Simulation summary

crystal & space group & functional & E_surf [J/m2] \\
\hline
WNb(010) surface & Cmmm & r²SCAN+rVV10 & 3.17 \\